Simulation summary

Calculations on a substitutional Bi impurity at the Hf site (Bi_Hf) in monoclinic hafnium(IV) oxide in P2_1/c (1 out of 8) with GGA-PBEsol yield a net magnetic moment of the simulation cell (spin only) of 1 μB and a maximum site-projected spin moment of 0.278 μB. With GGA-PBEsol, we obtain for a substitutional B impurity at the Si site (B_Si) (site 1 of 2) in Ge1 Mg4 N8 Si2 Sn1 in P1 (1 out of 4) a net magnetic moment of the simulation cell (spin only) of 1 μB and a maximum site-projected spin moment of 0.249 μB. Calculations on a substitutional Se impurity at the Cl site (Se_Cl) in Br1 Cl1 Na6 O2 in Fm-3m (1 out of 4) with r²SCAN yield a net magnetic moment of the simulation cell (spin only) of 1 μB and a maximum site-projected spin moment of 0.137 μB. With r²SCAN, we obtain for V substituting for Ti in TiSnO4 in Cmmm (1 in 4) a net magnetic moment of the simulation cell (spin only) of 1 μB and a maximum site-projected spin moment of 0.982 μB. Calculations on a substitutional Li impurity (Li_Si) in diamond cubic elemental silicon in Fd-3m (1 out of 32) with GGA-PBE (remark: doubtful: the moment doesn't fit the electron count, so bands are partly filled on this k-mesh) yield a net magnetic moment of the simulation cell (spin only) of 1.668 μB and a maximum site-projected spin moment of 0.090 μB. Calculations on a neutral missing Al atom (v_Al) (site 2 of 2) in Al2 B3 N5 in Cm (30-atom supercell) with r2SCAN+rVV10 (remark: doubtful: the moment doesn't fit the electron count, so bands are partly filled on this k-mesh) yield a net magnetic moment of the simulation cell (spin only) of 1.13 μB and a maximum site-projected spin moment of 0.409 μB. Calculations on a substitutional N impurity at the O site (N_O) (site 3 of 4) in In1 O7 Sc1 Si2 in C2 (1 out of 21) with GGA-PBE yield a net magnetic moment of the simulation cell (spin only) of 1 μB and a maximum site-projected spin moment of 0.768 μB. Calculations on a neutral missing Ge atom (v_Ge) in Ge1 N2 O1 Si1 in Cm (30-atom supercell) with r²SCAN yield a net magnetic moment of the simulation cell (spin only) of 4 μB and a maximum site-projected spin moment of 0.712 μB. Calculations on a substitutional Ge impurity at the N site (Ge_N) in willemite-II trisilicon tetranitride (1 out of 16) with PBE+D3 yield a net magnetic moment of the simulation cell (spin only) of 1 μB and a maximum site-projected spin moment of 0.288 μB. Calculations on a substitutional N impurity at the O site (N_O) (next to 1 Hf and 1 Zr) in ordered Hf0.25Zr0.75O2 in I-42m (1 out of 16) with GGA-PBE (remark: doubtful) yield a net magnetic moment of the simulation cell (spin only) of 1 μB and a maximum site-projected spin moment of 0.438 μB. With GGA-PBEsol, we obtain for a neutral missing As atom (v_As) in cubic indium monoarsenide in F-43m (32-atom supercell) (remark: doubtful) a net magnetic moment of the simulation cell (spin only) of 0.270 μB and a maximum site-projected spin moment of 0.015 μB. With GGA-PBE, we obtain for neutral Al on the As site (Al_As) (site 1 of 2) in Al4 As2 In1 P3 in Cm (30-atom supercell) (remark: doubtful: the moment doesn't fit the electron count, so bands are partly filled on this k-mesh) a net magnetic moment of the simulation cell (spin only) of 0.666 μB and a maximum site-projected spin moment of 0.055 μB. With GGA-PBEsol, we obtain for a substitutional Al impurity at the Be site (Al_Be) in α-quartz beryllium difluoride (1 out of 9) a net magnetic moment of the simulation cell (spin only) of 1 μB and a maximum site-projected spin moment of 0.243 μB. With GGA-PBE, we obtain for a neutral missing Y atom (v_Y) in a sheet of Y2Se3 (diyttrium triselenide) (35-atom supercell) a net magnetic moment of the simulation cell (spin only) of 3 μB and a maximum site-projected spin moment of 0.397 μB. Calculations on a substitutional Si impurity at the As site (Si_As) in Tl3AsO4 (thallous arsenate) in P6_3 (1 out of 4) with AM05 (remark: doubtful) yield a net magnetic moment of the simulation cell (spin only) of 0.332 μB and a maximum site-projected spin moment of 0.045 μB. With optB88-vdW, we obtain for neutral Mo on the Se site (Mo_Se) in Mo1 S1 Se1 in P-6m2 (24-atom supercell) a net magnetic moment of the simulation cell (spin only) of 2 μB and a maximum site-projected spin moment of 1.633 μB.